fluorinated bixbyite Y$_2$O$_3$(111) (3.1 bridging F nm⁻²), recoil ejection of O from the surface, individual trajectory of oxygen recoiling perpendicularly outward from 1.78 Å below the slab's highest atom, initial kinetic energy 12.23 eV, 4 O–Y bonds to the surface, 0 K, 1.94 nm² cell / r2SCAN molecular dynamics / magnetic moment within the O's atomic spheres (at 40.02 fs): 0.94 μB / magnetic moment within the O's atomic spheres (at 49.1 fs): 1.01 μB / magnetic moment within the O's atomic spheres (at 59.05 fs): 1.09 μB / magnetic moment within the O's atomic spheres (at 69.78 fs): 1.16 μB